Simulation summary

a-InGaZnO4 surface, OH coverage 6.9 nm⁻², reaction O-H* + O-BCl2* → (O)2BCl* + HCl (later ligand exchange; following O-H* + BCl3 → O-BCl2* + HCl; the grafted B is bonded to one O and one OH of the surface), 1.16 nm² cell by RPBE//r²SCAN+rVV10 (remark: not checked against measurements; one patch of a glass that a learned potential made; the initial surface has a lower form) => E_rxn to fully separated products -0.08 eV, reaction energy to the adsorbed products, before desorption -0.13 eV
amorphous SiO2 with 4.1×10¹⁴ OH/cm², reaction O-H* + Hf(OiPr)4 → O-Hf(OiPr)3* + iPrOH (Hf(OiPr)4 = tetraisopropoxohafnium) at a full inhibitor layer of acetic acid (bound by AcOH + OH* → C2H3O2* + H2O; 3.4 per nm²), 1.45 nm² cell, gas at 10 Pa by transition-state theory on optB88-vdW//r²SCAN+rVV10 (remark: not checked against measurements; from a constrained structure, not a true saddle; one patch of a glass that a learned potential made; the separated products may be too high; the slab has a lower form; the true top may be higher; with estimated vibrations) => log₁₀ of the net reaction rate per surface site (s⁻¹) at 150 °C, side reactions ignored 3.5, log₁₀ of the net reaction rate per surface site (s⁻¹) at 250 °C, side reactions ignored 3.9, log₁₀ of the net reaction rate per surface site (s⁻¹) at 350 °C, side reactions ignored 2.9
monoclinic (P21/c) HfO2 with La on 3.12% of the cation sites, Gd on 3.12% of the cation sites and compensating vacancies on 1.56% of the O sites, stress-free, one quasi-random Hf30LaGdO63 cell by r²SCAN+rVV10 => monoclinic angle β 98.9 °, crystal volume per cation-sublattice site 34.74 Å^3
Ta diffusion in bulk hcp Ru by DFT (r2SCAN) (remark: this method missed its lab check) => energy of substitutional Ta above the most favourable Ta configuration there 0.00 eV, relative energy of the substitutional Ta–vacancy pair on Ru sites, referenced to the most stable Ta state there 2.72 eV
5-layer stack of WS2 in AbA BaB AcA CaC AcA stacking, sites lettered from the bottom, anions in capitals by DFT (LDA) (remark: not checked against measurements) => interplanar spacing across the van der Waals gap between layers 1 and 2 from the bottom 2.948 Å, interplanar spacing across the van der Waals gap between layers 2 and 3 from the bottom 2.941 Å, interplanar spacing across the van der Waals gap between layers 3 and 4 from the bottom 2.951 Å, interplanar spacing across the van der Waals gap between layers 4 and 5 from the bottom 2.948 Å
otherwise H-passivated (111) surface of Si, band of the antisymmetric Si-Cl stretch of Cl bonded to Si (one mode per cell) at the reacting site after the step SiH2Cl2(g) → SiHCl2* + H* (at two neighbouring top atoms (bare Si and bare Si)), 1.2 nm² cell by DFT (PBEsol) (remark: the product may have lower forms) => mean bond distance of the stretching bonds 2.061 Å
the reaction CHCHCCHCH* + O* → CHCHCCHC* + OH* on Ni(111) by rev-vdW-DF2 => dTS(C-H), breaking bond 1.37 Å, r(H···O) of the newly forming bond in the transition structure 1.27 Å, magnitude of the imaginary vibrational wavenumber at the saddle point, slab kept rigid 1561 1/cm, Q_ads^TS (Bader, net) -1.68 e, zero-point energy contribution to the forward activation barrier -0.16 eV
surface-bound NO on the mixed Hf/N-terminated (100) plane of HfN, 1.03 nm² cell by r²SCAN+rVV10//rev-vdW-DF2 (remark: not checked against measurements; the surface itself rearranges) => integral adsorption energy per adsorbate at 5.8 nm⁻² (negative if bound) -3.11 eV
Si at the Σ11 (113)[1-10] symmetric tilt grain boundary in fcc Ir, substituting for Ir, 2.72 solute atoms per nm² by PBEsol + Landauer transport (remark: the same calculation in r2SCAN missed its lab check on pure metals' clean boundaries; may not be converged) => additional specific resistance due to the solute 0.186 fΩ m², area-specific resistance 0.465 fΩ m², electron reflection coefficient R (mean) 48.8 %, area-normalised Landauer conductance, G/A 1.050 ×10¹⁵ S/m²
clean W(110) surface, reaction [C4H10O3P]* + MoOCl4 → Cl* + [C4H10O3P]MoOCl3* at a full inhibitor layer of butylphosphonic acid (bound by BuPO3H2 → PC4H10O3* + ½ H2; 5.4 per nm²), less one molecule per cell,, 1.48 nm² cell by optB88-vdW//r²SCAN+rVV10 (remark: not checked against measurements; the reference layer relaxed to a lower form) => reaction energy before product desorption, relative to the separated reactants -2.04 eV
shorted capacitor of monoclinic (P21/c) Hf0.5Zr0.5O2 (001) between Si-ended CoSi2(001) electrodes, 8 cation planes thick, ordered alloy, clamped to the polar phase's lattice, twofold axis a along the polar phase's long axis, fluorite-type CoSi2 strained to fit the film, abrupt single-domain model by r²SCAN+rVV10 (remark: not checked against measurements; the electrode is strained by up to 5.1%) => P⊥ (E = 0, mid-film structure, vs. cubic fluorite) 0.0 μC/cm², electric flux density D at mid-thickness of the film 0.0 μC/cm², out-of-plane lattice strain in the center of the film relative to bulk under the same in-plane strain 1.2 %
Si2Ta in P6222, Ta randomly substituted for Si, 3.2 per 100 lattice sites, or 5% of the Si sites by DFT (PBEsol) => typical nearest-neighbour Ta–Ta separation 3.15 Å, typical shortest Ta–Si distance for each Ta atom 2.60 Å, typical nearest-neighbour Si–Si separation 2.56 Å
formerly bare TiN(100) after exchanging 1.4 N per nm² for F at 3 F per N, reaction N(surface) + 3/2 F2(g) → 3 F(surface) + 1/2 N2(g), 0.71 nm² cell by RPBE//r²SCAN+rVV10 (remark: not checked against measurements) => integral reaction energy at this coverage, averaged from zero coverage -9.97 eV
Mo(110) clean surface, reaction WF5* → WF4* + F* (further dissociation; following WF6 → WF5* + F*; the grafted W is bonded to four Mo of the surface), 1.12 nm² cell by RPBE//r²SCAN+rVV10 (remark: not checked against measurements) => energy of reaction -0.61 eV
gas-phase insertion reaction of SiH2 with Ti(CH3)Cl3 giving Ti(SiH2CH3)Cl3 by r²SCAN-D4//ωB97X-D3(BJ) (remark: the same calculation in ωB97M-V missed its lab check on transition metals' reaction enthalpies) => ΔHr(T = 298 K) -239.1 kJ/mol
hydroxylated monoclinic HfO2(-111), with 2.3 terminal OH and 2.3 bridging OH per nm², C atom (bonded to O, and to Hf of the surface) of intact adsorbed CO, coverage 0.76 per nm² by PBEsol ΔSCF on r²SCAN+rVV10 geometries (remark: not checked against measurements; less sure, as electrons probably drifted into a level that the hole pulls down) => C 1s CLS vs. O-bonded C in gas-phase CO -3.01 eV